Computed values

Formula  Case  Functional  Remark  Ground-state QTAIM charge of Ir [e]  Bader charge of Ir with the core hole (hole charge included) [e]  max–min spread in initial-state Ir 4f7/2 chemical shifts among like atoms [eV]
bare Ir(111) slab  surface Ir atom (bonded to 9 Ir, and to N of the adsorbate; 0.1 Å above the adsorbate-free surface's top heavy atom; one of 2 alike) beside the adsorbed product of the step Hf(NMe2)4 → Hf(NMe2)3* + NMe2*, adsorbed at an areal density of 0.98/nm²  r²SCAN on r²SCAN+rVV10 geometries  the product may have lower forms  0.07  -0.08  0.13